Nb$_{2}$Hf$_{2}$NaGe$_{2}$O in P4/nmm, No. 129 by DFT (PBEsol) → D$_{calc}$ 8.68 g/cc, E$_{hull}$ (compound itself excluded from the hull) 130 meV per atom, D(E$_{F}$) 0.37 per eV per atom
Cu$_{3}$Te$_{2}$Se in P$\bar{3}$m1, No. 164, without spin polarization by r2SCAN meta-GGA → D$_{calc}$ 6.37 g/cc, cohesive energy of the solid 3.25 eV per atom, D(E$_{F}$) 0.408 per eV per atom
Ti13B12 in Cmmm by r2SCAN meta-GGA → D$_{calc}$ 4.37 g/cc, E$_{hull}$ (compound itself excluded from the hull) 111 meV per atom, cohesive energy of the solid 6.15 eV per atom, D(E$_{F}$) 0.46 per eV per atom
Nb$_{3}$Se$_{2}$ in I4/mmm, No. 139 by optB86b-vdW → D$_{calc}$ 7.45 g/cc, E$_{hull}$ (compound itself excluded from the hull) 24 meV per atom, D(E$_{F}$) 0.40 per eV per atom
Mo24Si47 in C2, no spin by r2SCAN meta-GGA → D$_{calc}$ 6.30 g/cc, cohesive energy of the solid 5.42 eV per atom, D(E$_{F}$) 0.26 per eV per atom
ZnSmAsO in P4/nmm, No. 129 by HSE06 hybrid DFT → D$_{calc}$ 7.06 g/cc, E$_{hull}$ (compound itself excluded from the hull) -60 meV per atom
Cu$_{2}$Pd$_{5}$Ge in Pbam, No. 55 by r2SCAN meta-GGA → D$_{calc}$ 10.84 g/cc, E$_{hull}$ (compound itself excluded from the hull) -3 meV per atom, cohesive energy of the solid 4.31 eV per atom, D(E$_{F}$) 0.42 per eV per atom
Zr$_{4}$Bi$_{4}$BaRb$_{5}$CsO$_{18}$ in P2/m, No. 10 by r2SCAN meta-GGA → D$_{calc}$ 5.67 g/cc, E$_{hull}$ (compound itself excluded from the hull) 44 meV per atom, cohesive energy of the solid 5.09 eV per atom